Q: What does DFT (r2SCAN) give for TaCo4Cu (F-43m, #216)?
A: The power reflection coefficient at 589 nm is 57.71 %, the refractive index n (λ = 589 nm) is 3.174, the extinction coefficient κ (λ = 589 nm) is 3.549, the refractive index n (λ = 193 nm) is 1.081 and the extinction coefficient κ (λ = 193 nm) is 2.303.

Q: What does DFT-PBEsol give for LaGaSe2 (Pmn21)?
A: The E_f is -1.39 eV/atom.

Task: estimate the DFT (r2SCAN) result for Ti2Pb (Cmcm, #63).
Answer: density of states within about 0.4 eV of the Fermi energy 1.076 states/eV per atom

Task: estimate the revTPSS result for Sr2Pt6BC (P4mm) (1 + 1 superlattice) (remark: doubtful: it includes the strain energy of another functional's geometry).
Answer: E_f -0.34 eV/atom

Q: What does DFT (r2SCAN) give for Ba2Sr3Pt (Immm)?
A: The computed energy band gap is 0.00 eV.

Task: estimate the DFT (LDA) result for NbSe2H (R3m).
Answer: V/N 15.8 Å^3/atom

Q: What does WC give for ordered HfAuIn0.5Ga0.5 (R3m, #160) (SL with (m, n) = (1, 1))?
A: The E_f is -0.49 eV/atom.

Q: What does rSCAN give for ordered Ta0.5Nb0.5Mo3 (P4/mmm, #123) (SL with (m, n) = (1, 1))?
A: The density of states within about 0.4 eV of the Fermi energy is 0.484 states/eV per atom.

Q: What does MGGAC give for B2AsP (Pmc21)?
A: The hole effective mass m_h* harmonically averaged over directions is 0.325 m_0.

Task: estimate the r2SCAN-L result for YSc2Pd3 (P4/mmm, #123).
Answer: V/N 19.2 Å^3/atom

Task: estimate the DFT (r2SCAN) result for BaAg2As2 (I4/mmm).
Answer: E_f -0.59 eV/atom

Q: What does DFT (LDA) give for HfNbSeSTe2 (P3m1) (1 + 1 superlattice)?
A: The V/N is 23.2 Å^3/atom.

Q: What does hybrid DFT (HSE06) give for Ti2TaNbBi2 (P21/m) (2 + 2 superlattice)?
A: The V/N is 19.4 Å^3/atom.

Task: estimate the DFT (r2SCAN) result for HfRuSi (P-6m2, #187).
Answer: V/N 15.9 Å^3/atom

Q: What does DFT (r2SCAN) give for BaLi2Ga (R-3m)?
A: The unit-cell parameter a is 4.685 angstrom, the lattice parameter c is 17.06 angstrom, the crystallographic density D_x is 3.394 g/cm^3, the mean distance to the closest neighbouring atom is 2.871 angstrom and the average distance from Li to its 6 nearest neighbors is 2.787 angstrom.

Task: estimate the DFT-PBEsol result for LaCuAuGaGe (P-4m2) (2 + 2 superlattice).
Answer: computed energy band gap 0.00 eV